First-principles data

crystal & symmetry & functional & remark & ΔE$_{mix}$ vs. Fmm2 Fe$_{4}$CoNi$_{2}$ and Fmm2 Ru$_{4}$CoNi$_{2}$ [meV/atom] \\
\hline
CoFe$_{3}$Ni$_{2}$Ru & Amm2 & PET-OMat-S (machine-learned potential) & doubtful: the cell and its end members may not have kept one structure & 52.55 \\